Calculated properties

When C13H15CdI2N5 in P-1 is calculated with r2SCAN+rVV10, the electrons per atom (filled shells, H 1s) is 0.7, the band centre from the valence band top (filled shells, H 1s) is -5.57 eV, the electrons per atom (filled shells, I 5p) is 5.6 and the band centre from the valence band top (filled shells, I 5p) is -0.65 eV.